* CaNi4AsP2 [P4/mmm]: r²SCAN DOS within ~0.2 eV of EF 0.594 states/eV per atom
* intermetallic ZrAg5 [No. 189]: SOGGA11 DOS within ~0.2 eV of EF 0.670 states/eV per atom
* RuAl (ruthenium aluminide) [No. 99]: HSE06 DOS within ~0.2 eV of EF 0.460 states/eV per atom
* LaPtSi [I41md]: LDA DOS within ~0.2 eV of EF 0.661 states/eV per atom
* LaYGa2 [P4/mmm]: HSE06 DOS within ~0.2 eV of EF 0.380 states/eV per atom, average Fermi velocity 5.778 10⁵ m/s, G_VRH 35.97 GPa, E_VRH 90.31 GPa, C11 86.33 GPa, C12 50.32 GPa
* NiCuTe (nickel copper telluride) [No. 216]: r²SCAN DOS within ~0.2 eV of EF 0.512 states/eV per atom, average Fermi velocity 6.079 10⁵ m/s, direction-averaged ωp 5.650 eV, orientation-averaged ρλ product 9.816 10⁻¹⁶ Ω m²
* Sr2IrPtN2 (strontium iridium platinum nitride) [No. 47]: LDA DOS within ~0.2 eV of EF 0.282 states/eV per atom
* intermetallic Mo5RuRhAl [No. 25]: HSE06 (remark: doubtful) DOS within ~0.2 eV of EF 0.345 states/eV per atom
* intermetallic TiCuAl [No. 129]: GGA-PBEsol DOS within ~0.2 eV of EF 0.612 states/eV per atom, G_VRH 60.11 GPa, E_VRH 156.2 GPa, C11 193.0 GPa, C12 79.22 GPa, C13 112.8 GPa
* intermetallic Hf2ZnCd [No. 123], at the lattice parameters of Hf2ZnIn: GGA-PBEsol DOS within ~0.2 eV of EF 0.930 states/eV per atom, average Fermi velocity 3.898 10⁵ m/s, direction-averaged ωp 5.321 eV, intraband plasma energy for polarisation parallel to the basal plane 5.916 eV, free-carrier plasma energy in the c direction 3.867 eV, orientation-averaged ρλ product 8.918 10⁻¹⁶ Ω m²
* ScSnTe (scandium tin telluride) [No. 129], under 1 GPa pressure: r²SCAN+SOC DOS within ~0.2 eV of EF 0.461 states/eV per atom
* intermetallic HfPd2Al [No. 194]: LDA DOS within ~0.2 eV of EF 0.561 states/eV per atom
* YIn4As5 (yttrium indium arsenide) [No. 119]: optB86b-vdW DOS within ~0.2 eV of EF 0.051 states/eV per atom
* Ag2Si (silver silicide) [No. 166], at the lattice parameters of Li2Si: GGA-PBEsol DOS within ~0.2 eV of EF 0.246 states/eV per atom, direction-averaged ωp 5.803 eV, intraband plasma energy for polarisation parallel to the basal plane 6.306 eV, free-carrier plasma energy in the c direction 4.636 eV, orientation-averaged ρλ product 14.29 10⁻¹⁶ Ω m², ab-plane ρ × λ 12.20 10⁻¹⁶ Ω m²
* SnCd4Se2Te3 [No. 160]: r²SCAN DOS within ~0.2 eV of EF 0.135 states/eV per atom, G_VRH 25.33 GPa, E_VRH 66.16 GPa, Poisson's ratio from the Hill-averaged bulk and shear moduli 0.306, polycrystalline longitudinal elastic wave velocity vl 3.621 km s⁻¹, polycrystalline shear wave velocity 1.915 km s⁻¹
* YCu5Te [P4/mmm]: LDA (VWN) DOS within ~0.2 eV of EF 0.469 states/eV per atom